Computed values

optB88-vdW//rev-vdW-DF2 gives the adsorbate reaction HBr* + O* ⟶ OH* + Br* on the (111) surface of molybdenum (remark: the same calculation in rev-vdW-DF2 missed its lab check) an Ea relative to separately adsorbed reactants of 0.02 eV.
RPBE//rev-vdW-DF2 gives the reaction Ru(MeCp)* + O* → Ru* + cyclo[C(CH3)(O)CHCHCHCH]* on Ru(0001) (remark: only an estimate, as no saddle converged) an Ea relative to separately adsorbed reactants of 2.45 eV.
RPBE//rev-vdW-DF2 gives the reaction Ir(MeCp)* + O* → Ir* + cyclo[C(CH3)(O)CHCHCHCH]* on Ir(211) (remark: the saddle is only one stage's, and another may be higher; the barrier may be too low, as DFT didn't follow the whole path; DFT didn't follow the whole path) an Ea relative to separately adsorbed reactants of 3.28 eV.